| Formula | Space group | Case | Method | Remark | Result |
|---|---|---|---|---|---|
| hydroxylated α-cristobalite SiO2(101) (single silanols, 4.9 OH/nm²) | - | band of the Si-O stretch of OH bonded to Si (mixed with the bend of OH bonded to Si; motion of the slab's own bonds; the lower in wavenumber of 2 such; 3 modes per cell) at the reacting site before the step O-H* + Hf(MeCp)2Me(OMe) → O-Hf(MeCp)2Me* + MeOH, 1.6 nm² surface cell | rev-vdW-DF2 | such values missed their lab check in r2SCAN+rVV10 | intensity-weighted band center in the harmonic approximation 883 cm^-1 |
| the gas-phase protolysis Zr(N(CH3)2)4 + N2H4 → Zr(N(CH3)2)3(NH2NH) + HN(CH3)2 | - | - | PBE0-D3(BJ)//ωB97X-D3(BJ) | the same calculation in ωB97M-V missed its lab check on transition metals' reaction enthalpies | 298 K reaction enthalpy -24.1 kJ/mol |
| gaseous VOCl2 | - | name: dichlorooxovanadium | binary-encounter-Bethe (BEB) theory on G0W0 levels//ωB97X-D3(BJ) | not checked against measurements | total cross section for ionization by electron impact at 12 eV 0.0319 Å²; total cross section for ionization by electron impact at 15 eV 1.23 Å²; total cross section for ionization by electron impact at 20 eV 3.93 Å²; total cross section for ionization by electron impact at 30 eV 7.49 Å²; total cross section for ionization by electron impact at 50 eV 10.5 Å²; total cross section for ionization by electron impact at 70 eV 11.2 Å² |
| wurtzite GaN | P63mc | Ca on Ga's site next to a vacancy of Ga, net spin 1 μB at charge +1 and 0 μB at charge 0 | r2SCAN meta-GGA | the same atoms are lower as another defect; such barriers missed their lab check, and real ones can be far lower | classical electron capture barrier at charge +1 from the configuration coordinate diagram 0.90 eV; Marcus electron-capture barrier, q = +1 1.19 eV; nonradiative hole capture barrier in the Marcus approximation, charge state 0 before capture 0.00 eV |